First-principles data

Crystal & Space group & Case & Functional & Remark & Result \\
\hline
TiV$_4$W & F$\bar{4}$3m, no. 216 & - & HSE06 & - & lowest optical phonon at the zone centre (negative if imaginary) -54.90 cm⁻¹ \\
ScCN$_2$F & Cmcm, no. 63 & - & LDA & - & lowest optical phonon at the zone centre (negative if imaginary) 168.1 cm⁻¹ \\
ordered In$_{0.5}$Al$_{0.5}$Se & I4/mcm, no. 140 & - & LDA & - & bulk modulus 39 GPa \\
Ca2ZnWO6 & I4/m & - & HLE16 & doubtful & birefringence (extraordinary less ordinary index) 0.021 \\
TiMoGeC$_3$ & P3m1, no. 156 & - & r2SCAN & - & density of states within about 0.4 eV of the Fermi level 0.166 states/eV per atom \\
L12 Pt$_3$In & - & +2.25% uniaxial strain along [111] & r2SCAN & - & density of states within about 0.2 eV of the Fermi level 0.732 states/eV per atom; mean Fermi velocity 4.115 10⁵ m/s; energy relative to the unstrained cell 5.675 meV/atom; uniaxial stress, positive in tension 4.938 GPa \\
Ca$_3$AlGaAs$_4$ & C2, no. 5 & - & PBEsol & - & formation energy -0.9 eV per atom \\
MnCo$_3$B$_2$ & Fmm2, no. 42 & - & SevenNet-0 (machine-learned potential) & - & volume 9 Å³ per atom \\
Zr$_2$AlN & R$\bar{3}$m, no. 166 & - & PBEsol & - & formation energy -1.2 eV per atom \\
KGeSb & P6$_3$mc, no. 186 & - & HISS & doubtful & mean electron effective mass 0.09 electron masses \\
SrCa2O3 & P-3m1 & at 4 GPa & M11 & - & calculated smallest direct gap 10.57 eV \\
La$_3$Zn$_2$Al & P4/mmm, no. 123 & - & PBEsol & - & volume 25 Å³ per atom \\
Rb2Ag2ThO4 & C2/m & - & MACE-MPA-0 (machine-learned potential) & - & elastic Debye temperature 224.6 K \\
Pb2LaTaO6 & R-3 & - & r2SCAN & doubtful & hole mass (harmonic mean over directions) 0.882 m_e \\
ordered PbS$_{0.6}$Se$_{0.4}$ & R$\bar{3}$m, no. 166 & -3% uniaxial strain along [0001] & BEEF-vdW & - & volume 29 Å³ per atom \\
CuAgGe$_4$P$_6$ & Cm, no. 8 & - & PBEsol & - & density of states within about 0.4 eV of the Fermi level 0.138 states/eV per atom; shear modulus (Hill average) 42.90 GPa; Young's modulus (Hill average) 109.8 GPa; highest zone-centre vibration of the computed cell 397.4 cm⁻¹; energy of mixing from CuGe2P3 and AgGe2P3 in the Imm2 structure 6.746 meV/atom; Poisson's ratio (Hill average) 0.280 \\